DFT results

Within the study of adsorption in HSE06 (starting from r2SCAN's structures), the (113) surface of W3NiB3 (Cmcm) is found to have an E_ads(H) from HSE06 of -0.925 eV.
A (101)-oriented surface of tetragonal Ag1 In4 Ni1 (No. 123) (slab: large) was studied in the study of adsorption in HSE06 (starting from r2SCAN's structures), where its E_ads(H) from HSE06 equals -0.218 eV, its CO adsorption energy (HSE06) equals -1.10 eV and its HSE06 adsorption energy difference E_ads(H) − E_ads(CO) equals 0.88 eV.